First-principles data

1. a-InGaZnO4 (cooling rate 3 K/ps), Zn atom (bonded to 4 O; to 5 O without the defect; 2.51 Å from the defect) at an O vacancy (charge +2; the missing O was bonded to 2 In, 1 Ga and 1 Zn; nearest metals In at 2.4 Å, In at 2.5 Å, Zn at 2.5 Å, Ga at 2.9 Å and Ga at 3.4 Å): r²SCAN (remark: such values missed their lab check; a learned potential made the glass) ⁶⁷Zn quadrupole coupling constant (C_Q) 30.9 MHz, asymmetry η_Q of the quadrupole coupling tensor 0.25